Computed values

| Formula | Space group | Theory | Remark | Heat of formation [eV atom⁻¹] |
|---|---|---|---|---|
| NaSr₂TlCl₆ | R3 | TPSS | doubtful: it includes the strain energy of another functional's geometry | -2.08 |
| KNaZn₂Sb₂ | P-3m1 | DFT (PBEsol) | - | -0.32 |
| CdGaAlSTe₂Se | P1 | PET-MAD-S 1.6+D3(BJ) (machine-learned potential) | - | -0.72 |
| AuS2I | C2221 | DFT (PBEsol) | doubtful: it includes the strain energy of another functional's geometry | -0.09 |
| Mg₄PtPdGe₂ | P-6m2 | DFT (r2SCAN) | - | -0.52 |
| AgSn₂ | I4/mcm | PET-MAD-S 1.6 (machine-learned potential) | - | 0.11 |
| Fr2KYI6 | Fm-3m | LDA+SOC | - | -1.75 |
| Hf₂ZrC₃ | I4/mmm | vdW-DF-cx | doubtful: it includes the strain energy of another functional's geometry | -1.06 |
| Sr2IrNi | R3m | r2SCAN+rVV10 | - | -0.17 |
| NiPbO₃ | R-3 | DFT (PBEsol) | - | -0.91 |
| La₃YSc₄S₁₂ | Pm | rSCAN | doubtful: it includes the strain energy of another functional's geometry | -2.38 |
| BaSr₂As₂ | P-3m1 | MACE-MPA-0 (machine-learned potential) | - | -1.12 |
| Cs₂K₂OI₂ | I4/mmm | DFT-LDA | doubtful: it includes the strain energy of another functional's geometry | -1.61 |
| Hg₂SeS | Cmmm | hybrid DFT (HSE06) | - | -0.23 |
| LiBaSrO₆I | R3 | DFT-LDA | doubtful: it includes the strain energy of another functional's geometry | -2.30 |
| W₃Mo₃Al₂ | Pmm2 | r2SCAN+D3(BJ)+SOC | - | -0.16 |
| CaMgScIn | F-43m | DFT (r2SCAN) | - | -0.32 |
| Pb2Se3S | R-3m | DFT (PBEsol) | - | 0.00 |
| La₃HfSc₂Ga₆ | Cmmm | vdW-DF2 | - | -0.43 |
| GaGe₂P | I-42d | PET-OMat-S (machine-learned potential) | - | -0.04 |
| Sn₃Si₇ | Imm2 | OFR2 | - | 0.13 |
| RuCu2Al | F-43m | vdW-DF-C09 | - | -0.16 |
| YScC | P2/m | hybrid DFT (HSE06) | - | -0.50 |
| VMo₃Ga₂C₂ | P3m1 | DFT-LDA | doubtful: it includes the strain energy of another functional's geometry | -0.30 |